Task: estimate the optB86b-vdW result for cubic MgRuNiAl (F4̄3m, no. 216).
Answer: density of states within about 0.4 eV of the Fermi energy 0.447 states/eV per atom

Task: estimate the r2SCAN meta-GGA result for Zn substituting for Pd (site 2 of 2) in VPd3Au12 (P4/mmm) (1 in 6).
Answer: density of states within about 0.4 eV of the Fermi energy 0.439 states/eV per atom, spin polarization ratio near the Fermi energy 24.02 %, M_tot per cell 6.253 μB and largest single-site spin moment (m_max) 2.657 μB

Q: What does BEEF-vdW give for a zirconium dopant on a lanthanum site (ZrLa) in orthorhombic LaNi₄Si (Cmmm, no. 65) (1 out of 6)?
A: The density of states within about 0.4 eV of the Fermi energy is 0.638 states/eV per atom.

Task: estimate the r2SCAN meta-GGA result for a sulfur dopant on a selenium site (SSe) in tetragonal ordered Ta₀.₅Nb₀.₅Se₄ (P422, no. 89) (6.25% S doping) (remark: doubtful: the cells may differ in a second way, such as a distortion that only some of them made, so their differences needn't come from the stated change).
Answer: density of states within about 0.4 eV of the Fermi energy 0.253 states/eV per atom

Task: estimate the HSE06 hybrid DFT result for CPb3 (Pmmn).
Answer: density of states within about 0.4 eV of the Fermi energy 0.362 states/eV per atom

Task: estimate the HSE06 hybrid DFT result for Hf substituting for Zr (next to 1 N) in Zr2Nb2CN (P4mm) (25% Hf).
Answer: density of states within about 0.4 eV of the Fermi energy 0.423 states/eV per atom

Q: What does DFT (PBEsol) give for a neutral aluminum-on-cobalt antisite (AlCo) in cubic Co₂AlGe (Fm3̄m, no. 225) (32-atom simulation cell)?
A: The density of states within about 0.4 eV of the Fermi energy is 0.502 states/eV per atom, the spin polarization ratio near the Fermi energy is -1.79 % and the largest single-site spin moment (m_max) is 0.674 μB.

Q: What does DFT (PBEsol) give for a neutral lanthanum vacancy (VLa) in hexagonal LaNi₃Zn₂ (P6/mmm, no. 191) (36-atom simulation cell)?
A: The density of states within about 0.4 eV of the Fermi energy is 0.519 states/eV per atom.